Simulation summary

According to HSE06 on r²SCAN geometries, ZnO (P63mc) with F on 2.78% of the O sites (1.2×10²¹ cm⁻³) (periodic array of neutral dopants, at the undoped r2SCAN lattice, no spin-orbit coupling) (remark: not checked against measurements) has a Fermi level relative to the conduction band minimum in the rigid-band model of the undoped host with the same number of electrons of 1.175 eV and a rigid-band DOS at E$_F$ of the host at the same n-type carrier concentration of 1.9e+21 per eV per cm³.